bare amorphous Al2O3, surface Al atom (bonded to 3 O, and to N of the adsorbate; 0.1 Å below the adsorbate-free surface's top heavy atom) beside intact adsorbed SiMe3(NMe2), coverage 0.90 per nm²; r2SCAN+rVV10 (remark: one small patch, and a learned potential made the glass; at best metastable, as a reacted form is lower); minimum bond distance r_min(Al–O) 1.70 Å; length of the longest aluminum–oxygen bond 1.81 Å; r(Al_surf–N_ads) 2.01 Å